| formula | symmetry | system | theory | work function [eV] |
|---|---|---|---|---|
| intermetallic NbW2 (0001) surface | P-3m1 | 11.0 Å film | r²SCAN | 3.47 |
| scandium aluminum oxide (Sc6Al2O) | Fm-3m | (111) face, 5.1 Å film | GGA-PBEsol | 3.92 |
| niobium titanium carbide (Nb2Ti3C5) | C2/m | (100) face, 8.9 Å film | r2SCAN+SOC | 3.91 |
| intermetallic YAu2Al2 (100) surface | I4/mmm | 6.1 Å film | r2SCAN+D3(BJ) | 4.08 |
| Pt3Pd | P63/mmc | (0001) surface, 7.0 Å film | LDA | 6.11 |
| MoRu6 | - | (001) film, about 12 Å thick ({210} on the underlying cubic axes), with Co for the outermost Ru | GGA-PBEsol | 4.45 |
| PdGa3 | Cmcm | (100) surface, 8.5 Å film | r2SCAN+SOC | 4.12 |
| intermetallic Ca6Pd5Ag | - | (010) thin film, about 15 Å thick ({110} on the underlying cubic axes) | MS-PBEl | 2.69 |
| Ag2Te2Se (100) surface | C2/m | 13.8 Å film | LDA | 5.23 |
| intermetallic TiNb2Mo (110) surface | F-43m | 6.8 Å film | r²SCAN | 4.60 |
| Hf2NiAsP (10-10) surface | P63/mmc | 9.8 Å film | LDA | 3.90 |
| intermetallic TiPt3 | - | (100) thin film, about 8 Å thick, with Pd for the outermost Pt | r²SCAN | 4.46 |
| Hf4TiN5 | I4/m | (100) surface, 14.1 Å film | HSE | 2.19 |
| intermetallic WIr8 (001) surface | I4/mmm | 5.8 Å film | HISS | 5.40 |
| intermetallic Zr2Co2Al (010) surface | Immm | 13.0 Å film | LDA | 4.44 |
| zirconium antimonide (ZrSb) | Cmcm | (010) face, 10.4 Å film | HISS | 4.67 |